Crystal, System, Theory, Remark, d_Cl-Ti [Å], Hydrogen-bond distance to the H of the donor O–H group [Å], Height relative to the topmost heavy atom of the surface before adsorption [Å]
"hydroxylated β-Ga2O3(010), with 5.8 terminal OH and 5.8 bridging OH per nm²", "Cl atom (in Cl3Ti; bonded to Ti; accepting an H bond from O) of the adsorbed product of the step O-H* + TiCl4 → O-TiCl3* + HCl, coverage 0.73 per nm²", r²SCAN+rVV10, the product may have lower forms, 2.34, 2.37, 0.3